Simulation summary

Ru4GaGe3 (ruthenium gallium germanide) (R3) / SevenNet-l3i5 (machine-learned potential) / elastic stiffness constant C44: 43.95 GPa / isotropic Poisson ratio (VRH): 0.353 / isotropic aggregate VP: 4.707 km s⁻¹ / shear sound speed (polycrystalline): 2.241 km s⁻¹ / Debye temperature from elastic wave velocities: 306.2 K
Na2SrSe2 (P-3m1), -1% biaxial strain in the (11-20) plane / PBEsol+D3(BJ) / calculated bandgap energy: 2.52 eV